First-principles data

With optB86b-vdW on r2SCAN geometries, we obtain for sodium impurity atoms dissolved in ZrN (zirconium mononitride) (Fm-3m) (Δμ_i ≤ 0 and vacancy E_f ≥ 0 as the only bounds on the rich limits, no limits from other compounds) (remark: the same calculation in r2SCAN missed its lab check) a Zr-rich equilibrium activation enthalpy of diffusion via V_Zr, with its most stable site as the zero of energy of 6.72 eV and an equilibrium activation energy for diffusion by the Zr vacancy mechanism, relative to its most stable site (N-rich limit) of 3.90 eV.

Calculations on aluminum impurity atoms dissolved in ZrB2 (zirconium boride) (P6/mmm) (Δμ_i ≤ 0 and vacancy E_f ≥ 0 as the only bounds on the rich limits, no limits from other compounds) with PBEsol on r2SCAN geometries (remark: the same calculation in r2SCAN missed its lab check; may not be converged with the cell's size; this route is in doubt) yield a Zr-rich equilibrium activation enthalpy of diffusion via V_Zr, with its most stable site as the zero of energy of 12.50 eV and an equilibrium activation energy for diffusion by the Zr vacancy mechanism, relative to its most stable site (B-rich limit) of 7.56 eV.

With RPBE on r2SCAN geometries, we obtain for ruthenium impurity atoms dissolved in ZrC (zirconium monocarbide) (Fm-3m) (Δμ_i ≤ 0 and vacancy E_f ≥ 0 as the only bounds on the rich limits, no limits from other compounds) (remark: the same calculation in r2SCAN missed its lab check; this route is in doubt) a Zr-rich equilibrium activation enthalpy of diffusion via V_Zr, with its most stable site as the zero of energy of 8.94 eV and an equilibrium activation energy for diffusion by the Zr vacancy mechanism, relative to its most stable site (C-rich limit) of 8.07 eV.